DFT results

[DFT-PBEsol] TiNi5(010) (Cmmm), 15.8 Å thin film: density of states within about 0.2 eV of the Fermi energy = 1.097 states/eV per atom
[DFT (LDA)] AuAg4In(100) (Cmmm), 8.2 Å thin film (remark: doubtful): density of states within about 0.2 eV of the Fermi energy = 0.315 states/eV per atom
[DFT-PBEsol] Mg3La4Y (P4/mmm): density of states within about 0.2 eV of the Fermi energy = 1.175 states/eV per atom, polycrystalline shear modulus in the Voigt-Reuss-Hill approximation = 20.19 GPa, Hill-averaged Young's modulus = 50.94 GPa, elastic modulus C11 = 50.67 GPa, elastic modulus C12 = 25.47 GPa, elastic modulus C13 = 31.04 GPa
[DFT-r2SCAN] TaAsTe(001) (Immm), 19.3 Å thin film: density of states within about 0.2 eV of the Fermi energy = 0.530 states/eV per atom
[DFT-HSE06] Ti5CuAl4(101) (P4/mmm), 8.3 Å thin film: density of states within about 0.2 eV of the Fermi energy = 0.635 states/eV per atom
[DFT-r2SCAN] CoPtNi2 (I-4m2), (100) surface, 9.0 Å film (remark: doubtful): density of states within about 0.2 eV of the Fermi energy = 0.892 states/eV per atom
[DFT-PBEsol] MgYPdAu(110) (F-43m), 4.8 Å thin film: density of states within about 0.2 eV of the Fermi energy = 0.579 states/eV per atom
[rVV10+SOC] FePt2Zn(110) (P4/mmm), 5.9 Å thin film: density of states within about 0.2 eV of the Fermi energy = 0.761 states/eV per atom, largest local magnetic moment (spin contribution) = 3.076 Bohr magnetons, maximum absolute m_orb over all atomic sites = 0.072 Bohr magnetons
[DFT-PBEsol] Ta4Mo(101) (I4/mmm), 9.5 Å thin film: density of states within about 0.2 eV of the Fermi energy = 1.035 states/eV per atom
[rev-vdW-DF2] BaCu2In(11-20) (R-3m), 9.0 Å thin film: density of states within about 0.2 eV of the Fermi energy = 0.682 states/eV per atom
[MS-B86bl] Np(100) (P4/nmm), 9.1 Å thin film: density of states within about 0.2 eV of the Fermi energy = 2.873 states/eV per atom
[TASK] Ta2Nb2CN3 (P-3m1), (11-20) surface, 7.7 Å film: density of states within about 0.2 eV of the Fermi energy = 0.383 states/eV per atom